Calculated properties

HSE run on LaTaNbPt2 in I-4m2 finished: electronic DOS in a window of about ±0.2 eV centered on the Fermi energy = 0.923 states/eV per atom
GGA-PBEsol run on ScPtAl in P-62m, in the unit cell of ScPtGa finished: electronic DOS in a window of about ±0.2 eV centered on the Fermi energy = 0.652 states/eV per atom
HSE run on AgCuBi in I4mm, in the unit cell of AgCuIn finished: electronic DOS in a window of about ±0.2 eV centered on the Fermi energy = 0.259 states/eV per atom, average vF = 12.15 10⁵ m/s
OFR2 run on CaInLaGa in F-43m finished: electronic DOS in a window of about ±0.2 eV centered on the Fermi energy = 0.684 states/eV per atom, average vF = 5.206 10⁵ m/s
r2SCAN+rVV10 run on NbS2 in R-3m, at 1.5 GPa finished: electronic DOS in a window of about ±0.2 eV centered on the Fermi energy = 0.600 states/eV per atom, average vF = 4.470 10⁵ m/s
r2SCAN+D3(BJ) run on TaWIr6 in P-6m2 finished: electronic DOS in a window of about ±0.2 eV centered on the Fermi energy = 0.404 states/eV per atom
LDA+SOC run on MgTi2Pd3 in P4/mmm finished: electronic DOS in a window of about ±0.2 eV centered on the Fermi energy = 1.018 states/eV per atom
optB88-vdW run on TaW3B4 in Pmm2 finished: electronic DOS in a window of about ±0.2 eV centered on the Fermi energy = 0.358 states/eV per atom
GGA-PBEsol run on PdAuSn in I4mm finished: electronic DOS in a window of about ±0.2 eV centered on the Fermi energy = 0.347 states/eV per atom, shear modulus (VRH average) = 21.25 GPa, Hill Young's modulus EH = 60.53 GPa, elastic stiffness c11 = 137.4 GPa, elastic stiffness c12 = 123.5 GPa, elastic stiffness c13 = 123.5 GPa
DFT-LDA run on L12 Au3Ni in Pm-3m (remark: doubtful) finished: electronic DOS in a window of about ±0.2 eV centered on the Fermi energy = 0.720 states/eV per atom, average vF = 4.539 10⁵ m/s
r²SCAN run on A15 Mo3Al in Pm-3n finished: electronic DOS in a window of about ±0.2 eV centered on the Fermi energy = 0.443 states/eV per atom
DFT-LDA run on In3NAs2 in P3m1 finished: electronic DOS in a window of about ±0.2 eV centered on the Fermi energy = 0.133 states/eV per atom
PBEsol+D3 run on CuAgSn2N2O2 in Pm, in the unit cell of CuAgGe2N2O2 finished: electronic DOS in a window of about ±0.2 eV centered on the Fermi energy = 0.076 states/eV per atom
r²SCAN run on V4As2CN in P-3m1, in the unit cell of V4Au2CN finished: electronic DOS in a window of about ±0.2 eV centered on the Fermi energy = 1.025 states/eV per atom
AM05 run on TiNbAl6 in C2/m finished: electronic DOS in a window of about ±0.2 eV centered on the Fermi energy = 0.331 states/eV per atom
DFT-LDA run on Zr3NbZn2 in P4/mmm finished: electronic DOS in a window of about ±0.2 eV centered on the Fermi energy = 0.880 states/eV per atom
GGA-PBEsol run on ordered Sn0.5Ge0.4Si0.1 in Imm2, P = 4 GPa finished: electronic DOS in a window of about ±0.2 eV centered on the Fermi energy = 0.079 states/eV per atom
r2SCAN-L run on hafnium monosilicide in Cmcm finished: electronic DOS in a window of about ±0.2 eV centered on the Fermi energy = 0.261 states/eV per atom
rev-vdW-DF2 run on LaPdPb in P6_3mc finished: electronic DOS in a window of about ±0.2 eV centered on the Fermi energy = 0.676 states/eV per atom
WC run on C15 ZrCo2, +1.6% strain along [001], no Poisson relaxation finished: electronic DOS in a window of about ±0.2 eV centered on the Fermi energy = 1.298 states/eV per atom
GGA-PBEsol run on VFeCoGa in F-43m finished: electronic DOS in a window of about ±0.2 eV centered on the Fermi energy = 0.816 states/eV per atom, average vF = 1.502 10⁵ m/s, degree of spin polarisation around EF = 81.19 %, maximum local spin moment = 0.565 μ_B
r²SCAN run on V2Pt3Zn in P4/mmm finished: electronic DOS in a window of about ±0.2 eV centered on the Fermi energy = 0.569 states/eV per atom
WC run on ScZr4Mg in Cmmm finished: electronic DOS in a window of about ±0.2 eV centered on the Fermi energy = 1.340 states/eV per atom
GGA-PBEsol run on CrIrTe in Cmcm, [010], [001] shear strain component = +2.4% finished: electronic DOS in a window of about ±0.2 eV centered on the Fermi energy = 0.404 states/eV per atom